{"formula": "Al7P2As3Sb2", "sg": "R3m", "xc": "HSE06", "CBM effective mass [m_e]": 0.33}
{"formula": "BeCdHgS₃", "sg": "P3m1", "xc": "WC", "CBM effective mass [m_e]": 0.12}
{"formula": "B₄P₂AsSb", "sg": "R3m", "xc": "OFR2", "CBM effective mass [m_e]": 0.33}
{"formula": "LaSbS₂F₂", "sg": "Pmn2₁", "xc": "SCAN+rVV10", "CBM effective mass [m_e]": 0.58}